At the r²SCAN level, Ti2SiMoC4 (P3m1) shows a cell volume per atom of 12 Å3/atom.

According to r²SCAN, Mn4NiC2As (P-6m2) (+1.6% biaxial strain in the (11-20) plane) (remark: doubtful) has a cell volume per atom of 11 Å3/atom.

At the r²SCAN level, SrCd2YTe4 (Cmmm) shows a cell volume per atom of 32 Å3/atom.

At the PBEsol level, TaWMo2Si2Ge6 (Imm2) shows a cell volume per atom of 15 Å3/atom.